Computed values

According to RPBE, Mg diffusion along the coincidence-site-lattice interface between Cu(111) and Ti(0001) (4:3 lattice match, 30° rotation, strains of -0.6% and -0.6% in Ti) (remark: the same calculation in r2SCAN missed its lab check; an idealized interface; may depend on the cell's width) has a Mg interstitial/interstitialcy migration energy, [-101] direction of 1.10 eV and a Mg interstitial/interstitialcy migration energy, [1-21] direction of 1.10 eV.

At the r2SCAN + T-matrix and Boltzmann transport level, interstitial P in AlAs (q = -1, without phonon-carrier scattering) (remark: this method missed its lab check on dopants that give free carriers; the defect's scattering is probably a little low) shows a lattice thermal conductivity (LTC) with 1 × 10^17 defects/cm^3 at room temperature of 100 W/(m·K), a phonon thermal conductivity at room temperature and a defect density of 1 × 10¹⁸ cm⁻³ of 96.1 W/(m·K), a lattice thermal conductivity κ_l (300 K, 1e19 defects/cm³) of 72.7 W/(m·K), a lattice contribution to the thermal conductivity at room temperature with 1 × 10²⁰ defects per cm³ of 31.1 W/(m·K) and a κ_L at room temperature with 1 × 10²¹ defects/cm³ of 10.4 W/(m·K).

At the RPBE//rev-vdW-DF2 level, CH2CCH* → CH2C* + CH* on Al/Ru-terminated RuAl(110) shows an activation energy from the adsorbed reactant of 0.99 eV.

According to DFT (r2SCAN), interstitial Cu in MgZnO2 (space group Pmc21) (an ordered alloy) has a net atomic charge of Cu from Bader analysis, defect charge state +2 of 1.04 e and a net atomic charge of Cu from Bader analysis, defect charge state +1 of 0.53 e.

According to transition-state theory on PBEsol, a single Ni adatom at a close-packed step of Ta(110) (remark: the same calculation in r2SCAN+rVV10 missed its lab check on barriers) has a hopping rate per path for step descent at 25 °C of 2.2e-08 s⁻¹, a hopping rate per path for step descent at 100 °C of 0.00022 s⁻¹, a hopping rate per path for step descent at 250 °C of 8.4 s⁻¹ and a hopping rate per path for step descent at 400 °C of 2900 s⁻¹.

At the DFT-PBEsol level, the band of the rock of CH3 bonded to Si (the highest in wavenumber of 3 such; 3 modes per cell) at the reacting site after the step SiMe3(NMe2) → SiMe3* + NMe2* on Mo(110), with half a layer of O in threefold hollows (2×1) (1.1 nm² cell) (remark: such values missed their lab check in r2SCAN+rVV10; the product may have lower forms) shows an intensity-weighted mean harmonic frequency of 815 cm⁻¹.

According to ωB97M-V//r2SCAN+rVV10, the reaction Al* + NMe3(g) → Al(NMe3)* at a top Al atom (originally bonded to 3 F and 3 O) on (0001) surface of fluorinated α-Al2O3, 10.2 F atoms/nm² (on a reconstructed surface, cell area 1.37 nm²) (remark: not checked against measurements; a state may be metastable; the surface has many rebuilt forms, and lower ones may exist) has a ΔE_uptake of the ligand of -1.85 eV.

At the r2SCAN+rVV10 level, one N2 molecule in amorphous TiSi2O6 (at one cell's lowest site, centred 3.13 Å from the nearest atom of the undisturbed glass, closest contact N to O 3.10 Å, at rest) (remark: a learned potential made the glass) shows a net AIM charge on the molecule of -0.01 e, a molecular bond length d of 1.112 Å, a largest single-atom displacement of the glass network of 0.03 Å and a strain energy of the glass network of 0.00 eV.

According to transition-state theory on r2SCAN+rVV10, the reaction O-H* + ZnCl2 → O-ZnCl* + HCl (first ligand exchange) on monoclinic HfO2(-111) hydroxylated to 2.3 terminal OH/nm² and 2.3 bridging OH/nm² (lateral cell size 1.31 nm²) (remark: this method missed its lab check on barriers; the products lie above the transition state) has a base-10 logarithm of the forward reaction rate constant (s⁻¹) from the adsorbed complex at 100 °C of -16.2, a base-10 logarithm of the forward reaction rate constant (s⁻¹) from the adsorbed complex at 200 °C of -9.9, a base-10 logarithm of the forward reaction rate constant (s⁻¹) from the adsorbed complex at 300 °C of -5.8 and a base-10 logarithm of the forward reaction rate constant (s⁻¹) from the adsorbed complex at 400 °C of -2.9.

According to binary-encounter-Bethe (BEB) theory on G0W0 levels//ωB97X-D3(BJ), gaseous RhCl2(OH) (name: dichloro(hydroxo)rhodium) (remark: not checked against measurements; a ground state's spin is unsure) has a total electron ionization cross section at 70 eV of 14.5 Å², a total electron ionization cross section at 100 eV of 14.2 Å², a total electron ionization cross section at 200 eV of 11.5 Å², a total electron ionization cross section at 500 eV of 6.89 Å² and a total electron ionization cross section at 1000 eV of 4.20 Å².

At the BEEF-vdW + harmonic transition-state theory on rescaled rev-vdW-DF2 geometries and vibrations level, the outward F diffusion step at the Ti5Si3(0001) surface terminated by Si and Ti (fluorine overlayer of 4.2 atoms/nm² (2 per cell), most loosely bound atom migrating from its most stable interstitial site in the top 2.15 Å to its most stable adsorption site, others left adsorbed) (remark: not checked against measurements; run without spin, though it may be magnetic; the saddle leads to a state with another adatom moved) shows a log₁₀(k/s⁻¹) at 200 °C of 4.2, a log₁₀(k/s⁻¹) at 300 °C of 5.6 and a log₁₀(k/s⁻¹) at 400 °C of 6.7.

At the PBE0-D3(BJ)//ωB97X-D3(BJ) level, the product complex of the gas-phase ligand exchange InCl3 + GeH4 → InHCl2 + GeH3Cl (singlet) (remark: not checked against measurements) shows a relative enthalpy at 298 K (vs. separated reactants) of -24.1 kJ mol⁻¹.

According to HSE06 on r2SCAN geometries, InSb:Bi (F-43m, N_Bi = 9.0×10²⁰ cm⁻³, 6.25% of Sb sites) (neutral dopants in a periodic supercell, lattice constants fixed at the undoped r2SCAN+rVV10 values, without SOC) (remark: not checked against measurements) has an impurity potential seen by electrons 0.72 eV from E_C at a crystal momentum transfer of 0.96 Å⁻¹ (rms matrix element × V_cell) of 29 eV Å³.

At the HSE06-D3(BJ)//r2SCAN+rVV10 level, the reaction Al* + F* + SiBr4(g) → AlBr* + SiFBr3(g) at a top Al atom (originally bonded to 5 F) on (11-20) face of alpha-AlF3 (A = 1.39 nm² per surface cell) (remark: not checked against measurements) shows a ΔE_uptake of the ligand of -0.26 eV.

At the ωB97M(2) with measured sublimation enthalpies level, the reaction Ru(hfac)2(CO)2(g) + 7/2 O2(g) → Ru(s) + 5 CF2O(g) + CO2(g) + 6 CO(g) + 2 HF(g) (hfac: hexafluoroacetylacetonate) (remark: the same calculation in ωB97M-V missed its lab check) shows an enthalpy change of the reaction at 298 K of -10.64 eV.

According to RPBE on r2SCAN+rVV10 geometries, a ferroelectric Pca2_1 Hf0.5Zr0.5O2(001) film sandwiched between Ta-terminated TaN(111) electrodes under short-circuit conditions (8 cation planes across the film, ordered alloy, misfit taken up by straining the rock-salt TaN, abrupt single-domain approximation, P measured from cubic fluorite, 1/2 O inserted per terminal cation at the top interface, upward polarization) (remark: the same calculation in HSE06 missed its lab check; an electrode reconstructed) has a conduction-band offset from the electrode Fermi level (P away from the interface) of 0.89 eV, an electron SBH at the interface on the head side of the polarization vector of 0.99 eV, a hole Schottky barrier height with polarization pointing away from the interface of 3.28 eV and a depth of the valence-band maximum below the electrode Fermi level (P toward the interface) of 3.18 eV.